Computed values

When zinc manganese selenide (ZnMnSe2) (No. 160) (in the unit cell of CdMnSe2) is calculated with PW91, the largest local magnetic moment (spin contribution) is 4.333 μB.
We ran GGA-PBEsol on Al3NPAs (No. 156) and found that its ΔEf is -0.50 eV/atom.